Calculated properties

Within r2SCAN, MgO (Fm-3m) (in tension along [111], other stresses relaxed) (remark: not checked against measurements; in r2SCAN an instability sets in before the peak) is found to have an engineering tensile strain at peak stress of 42.5 %.

Within r2SCAN, Ta (tantalum) (Im-3m) (under [221] uniaxial tensile stress) (remark: not checked against measurements; in r2SCAN an instability sets in before the peak) is found to have an engineering tensile strain at peak stress of 30 %.

Ru (ruthenium) (P6_3/mmc) (under [0001] uniaxial tensile stress) was studied in r2SCAN (remark: not checked against measurements; in r2SCAN an instability sets in before the peak), where its engineering tensile strain at peak stress equals 17.5 %.

Within PBEsol, BN (boron nitride) (F-43m) (under [100] uniaxial tensile stress) (remark: not checked against measurements; in r2SCAN an instability sets in before the peak) is found to have an engineering tensile strain at peak stress of 45 %.